DFT results

- Ag1 In1 Mg2 S4 (Pmn2_1, orthorhombic), temperature: 300, bands: hse06, carriers: holes, doping: 19: AMSET (r2SCAN's bands fitted to HSE06's, with spin-orbit coupling) S (AMSET, p = 10¹⁹ cm⁻³, T = 300 K) 378 uV/K, maximum p-type power factor at 300 K from AMSET 12.0 μW/(cm K²), dimensionless figure of merit at 300 K, optimized over hole concentration, for an assumed phonon thermal conductivity 0.23